* trigonal TaW3S7Se [P3m1], neutral S vacancy (site 2 of 7), 36-atom cell: optB88-vdW mean density of states in a window of roughly ±0.4 eV centred on EF 0.200 states/eV per atom
* 3R-MoSe2, 2D slab, 2 layers: LDA cleaving energy 0.23 J m⁻²
* Li2BaSrB6S12 [P1]: r²SCAN (remark: doubtful: it includes the strain energy of another functional's geometry) mixing enthalpy with respect to Cc LiBaB3S6 and Cc LiSrB3S6 0.303 meV atom⁻¹
* CsCl-type AgCd, (110) slab, 7.0 Å film: SevenNet-0 (machine-learned potential) surface formation energy 0.59 J m⁻²
* monoclinic WP2, (100) slab, 7.4 Å film: AM05 mean density of states in a window of roughly ±0.2 eV centred on EF 0.495 states/eV per atom
* Co3Pd [Pmmm], (110) surface, 8.3 Å film: MEAM (force field) surface formation energy 1.99 J m⁻²
* trigonal CrPtTe4 [P-3m1]: PBEsol minimum optical phonon frequency ω_min at the Γ point (imaginary modes negative) 34.82 1/cm
* orthorhombic Fe2PtNi [Pmmm], (110) slab, 8.5 Å film: PBEsol nearest-neighbor distance averaged over all atoms 2.470 Å, separation of the film's two opposite outermost atomic planes 6.391 Å, minimum interatomic distance 2.420 Å